First-principles data

With r2SCAN, we obtain for In substituting for Al in A15 Nb3Al (Pm-3n) (1 in 8) a density of states N(E) averaged over approximately EF ± 0.4 eV of 1.176 states/eV per atom.

Calculations on rhombohedral ordered InSe0.5S0.5 (R3m, rhombohedral) with PET-MAD-S 1.6+D3(BJ) (machine-learned potential) yield a frequency of the lowest Γ-point optical mode (negative values denote imaginary frequencies) of 39.42 1/cm.

Calculations on the (001) surface of Mn2CoO3 (Immm) (8.9 Å film) with rigid-ion Morse (force field) yield an E_surf of 1.71 J/m².

Calculations on a S dopant on a N site (site 1 of 8) in trigonal ordered W0.5Mo0.5N (P3m1, trigonal) (4.17% S doping) with PBEsol yield a density of states N(E) averaged over approximately EF ± 0.4 eV of 0.407 states/eV per atom.